Crystal & System & Theory & Remark & Equilibrium charge state at EF = E_VBM of Si [e] & Equilibrium charge state at EF = EC in Si [e] \\
\hline
SiO2 on Si(001) under 1.5% biaxial compression & Si dangling bond (backed by three Si, a model of the Pb1 centre) near the interface, 1.0 Å into the Si from interface 1 & TASK & one site in one model; shallow levels aren't counted & 0.00 & -1 \\
H_i in the interfacial region of Al₂O₃ on Si(001) & 6.4 Å into the amorphous Al2O3 from interface 2, the lower (001) face of Si against Al2O3, bonded to 1 O at charge +1, bonded to 2 Al at charge -1 & r²SCAN & one site in one model; shallow levels aren't counted & 1 & -1 \\
an O vacancy near the interface of HfO2/SiO2 on Si(001) & 0.5 Å into the amorphous SiO2 from interface 2, the first interface of SiO2 with HfO2, at a site bonded to 2 Hf + 1 Si & HSE06 & one site in one model; shallow levels aren't counted; the defect moves or rebonds away from this site & 2 & 0.00 \\
interstitial H near the interface of ZrO2/SiO2 on Si(001) & 1.7 Å into the amorphous SiO2 from interface 1, the upper (001) face of Si against SiO2, bonded to 1 O at charge +1, bonded to 1 Si at charge -1 & HSE06 & one site in one model; shallow levels aren't counted; probably a metastable form; its depth differs with its charge & 1 & -1 \\
interstitial H near the interface of Si4O5N2 on Si(001) & 0.5 Å into the amorphous Si4O5N2 from interface 1, bonded to 1 Si at charge +1, bonded to 1 Si at charge -1 & HSE06 & one site in one model; shallow levels aren't counted; includes a wider rearrangement of the stack & 1 & -1 \\
dangling bond on a silicon atom with two Si and one O nearest neighbors, in the vicinity of the interface of the Si(001)/SiO₂/Al₂O₃ stack & 0.5 Å into the Si from interface 4, the lower (001) face of Si against SiO2 & HSE06 & one site in one model; shallow levels aren't counted & 1 & 0.00 \\
dangling bond of Si3≡Si• type near the Si(001)/HfO₂ interface & 0.6 Å into the Si from interface 1, the upper (001) face of Si against HfO2 & HISS & one site in one model; shallow levels aren't counted; a nearby site is lower; a lower state of another sort isn't counted & 1 & -1 \\
near-interfacial nitrogen vacancy in the Si₃N₄/Si(001) system & 0.2 Å into the amorphous Si3N4 from interface 2, at a site bonded to 3 Si & HISS & one site in one model; shallow levels aren't counted; a nearby site is lower; a lower state of another sort isn't counted & 3 & -1 \\